Mg₄ZnS₄Se [R3m] / SevenNet-0 (machine-learned potential) / bulk modulus 54 GPa
CaCdCu4O6 [P21/m] / r²SCAN (remark: doubtful: the k-mesh, or the interpolation on it, may be too coarse) / bulk modulus 82 GPa
CsGaCl₃ [Fm3̄m] / GGA-PBEsol / bulk modulus 25 GPa
Ag3PSe4 [Pmn21] / PET-MAD-S 1.6 (machine-learned potential) / bulk modulus 41 GPa
Ti5Rh3 [Im-3m] / HSE06 / bulk modulus 188 GPa
TaNbCo3Cu [R3m] / MACE-MPA-0 (machine-learned potential) / bulk modulus 229 GPa
Fe₄Al₃Ge [P4/mmm] / GGA-PBEsol / bulk modulus 199 GPa
Cr₂PtB₂ [Immm] / MACE-MPA-0 (machine-learned potential) (remark: not the ground state; doubtful: the cell is unstable against strain in DFT) / bulk modulus 239 GPa